DFT results

[PBEsol] Cu5Au (space group C2/m): average DOS within approximately ±0.2 eV of the Fermi level = 0.298 states/eV per atom
[LDA] LaGaAl (space group C2/m): average DOS within approximately ±0.2 eV of the Fermi level = 0.446 states/eV per atom
[HSE12s] ZrNi2P2 (space group I4/mmm): average DOS within approximately ±0.2 eV of the Fermi level = 0.174 states/eV per atom
[BLYP] FeIr2Mg3 (space group P4/mmm) (remark: not the ground state): average DOS within approximately ±0.2 eV of the Fermi level = 0.671 states/eV per atom, spin polarisation in the vicinity of the Fermi level = -60.20 %, largest local magnetic moment (spin contribution) = 2.740 Bohr magnetons
[HSE06] Pt2AgGa (space group I4/mmm): average DOS within approximately ±0.2 eV of the Fermi level = 0.198 states/eV per atom, Fermi-surface average of v_F = 12.40 10⁵ m/s
[r2SCAN] Y2Co2RhSi (space group C2/m): average DOS within approximately ±0.2 eV of the Fermi level = 0.755 states/eV per atom, G_Hill = 52.92 GPa, Young's modulus (Voigt–Reuss–Hill average) = 141.4 GPa, isotropic Poisson ratio (VRH) = 0.336, polycrystalline longitudinal elastic wave velocity v_l = 5.349 km/s, transverse elastic wave velocity in the polycrystal = 2.661 km/s
[HSE06] Au2AgNiIn2 (space group C2), +3% biaxial strain in the (010) plane (remark: doubtful: it relaxed to a cell whose proportions differ from the given one's by over 8%): average DOS within approximately ±0.2 eV of the Fermi level = 0.267 states/eV per atom, E_strained − E_unstrained = -2.452 meV atom⁻¹, average in-plane stress (tensile positive) = -7.210 GPa
[r2SCAN] Sc3SnO (space group Pm-3m), in the La3SnO lattice: average DOS within approximately ±0.2 eV of the Fermi level = 1.641 states/eV per atom
[PBEsol] tungsten digermanide (space group I4/mmm): average DOS within approximately ±0.2 eV of the Fermi level = 0.287 states/eV per atom, Fermi-surface average of v_F = 4.591 10⁵ m/s, G_Hill = 145.6 GPa, Young's modulus (Voigt–Reuss–Hill average) = 348.7 GPa, elastic stiffness constant C11 = 342.5 GPa, elastic stiffness constant C12 = 132.5 GPa
[N12] Sc4SbTe4 (space group C2/m): average DOS within approximately ±0.2 eV of the Fermi level = 0.325 states/eV per atom
[PBEsol] TaNbV3 (space group Cm), at a pressure of 9 GPa: average DOS within approximately ±0.2 eV of the Fermi level = 1.460 states/eV per atom
[optB88-vdW] BaMgZn2 (space group Fm-3m): average DOS within approximately ±0.2 eV of the Fermi level = 0.640 states/eV per atom, Fermi-surface average of v_F = 4.077 10⁵ m/s
[r2SCAN] LaGaSi (space group I4_1md): average DOS within approximately ±0.2 eV of the Fermi level = 0.291 states/eV per atom
[PBEsol] TaPd3 (space group Pmmn): average DOS within approximately ±0.2 eV of the Fermi level = 0.529 states/eV per atom, G_Hill = 83.42 GPa, Young's modulus (Voigt–Reuss–Hill average) = 223.9 GPa, isotropic Poisson ratio (VRH) = 0.342, polycrystalline longitudinal elastic wave velocity v_l = 5.002 km/s, transverse elastic wave velocity in the polycrystal = 2.451 km/s
[r2SCAN] TiPt2Cu (space group I4/mmm): average DOS within approximately ±0.2 eV of the Fermi level = 0.420 states/eV per atom, Fermi-surface average of v_F = 5.100 10⁵ m/s, direction-averaged Drude plasma frequency = 4.830 eV, Drude plasma frequency for light polarized in the basal plane = 3.957 eV, c-axis unscreened plasma energy = 6.219 eV, (ρλ)_avg over directions = 12.19 10⁻¹⁶ Ω m²
[LDA] CaOs2As2 (space group I4/mmm): average DOS within approximately ±0.2 eV of the Fermi level = 0.332 states/eV per atom